Simulation summary

* epsilon-FeSi-type NiSi, uniaxial strain ∥ [111]: +2.4%: PET-OMat-S (machine-learned potential) energy relative to the unstrained structure 2.655 meV atom⁻¹, uniaxial normal stress (compression negative) 3.087 GPa
* Pt₂FeMg (P4/mmm, #123), (001)-plane biaxial strain: +0.5%: EAM (force field) (remark: doubtful: it relaxed to a cell whose proportions differ from the given one's by over 8%) energy relative to the unstrained structure 0.360 meV atom⁻¹, average in-plane stress (σxx + σyy)/2 (tensile > 0) 0.746 GPa
* chalcopyrite MgSiN₂, (001)-plane biaxial strain: +2%: vdW-DF2 energy relative to the unstrained structure 5.063 meV atom⁻¹, average in-plane stress (σxx + σyy)/2 (tensile > 0) 3.675 GPa
* Cd4Hg2S4TeSe (P1), +4.5% biaxial strain in the (001) plane: MACE-MPA-0 (machine-learned potential) energy relative to the unstrained structure 24.50 meV atom⁻¹, average in-plane stress (σxx + σyy)/2 (tensile > 0) 2.994 GPa
* 1T-SnSe₂ (P-3m1, #164), under uniaxial strain of +2.25% in the [1-100] direction, other dimensions fixed: LDA energy relative to the unstrained structure 4.186 meV atom⁻¹, uniaxial normal stress (compression negative) 2.291 GPa
* rocksalt SrO (Fm-3m, #225), (001)-plane biaxial strain: +0.8%: r2SCAN energy relative to the unstrained structure 1.370 meV atom⁻¹, average in-plane stress (σxx + σyy)/2 (tensile > 0) 1.563 GPa
* SnLa₄Se₃ (I4/mmm, #139), uniaxial strain ∥ [100]: +1.6%: MACE-MPA-0 (machine-learned potential) energy relative to the unstrained structure 3.133 meV atom⁻¹, uniaxial normal stress (compression negative) 2.024 GPa
* InAlWO6 (P-31c), +2% biaxial strain in the (0001) plane: r2SCAN+D3(BJ)-ATM energy relative to the unstrained structure 10.57 meV atom⁻¹, average in-plane stress (σxx + σyy)/2 (tensile > 0) 7.637 GPa